crystal; system; method; mixing enthalpy ΔH_mix with respect to WMo₂S₃Se₃ and WRe₂S₃Se₃ in the same 2D structure [meV per atom]
WReMoS₃Se₃; two-dimensional structure; GGA-PBEsol; 23.44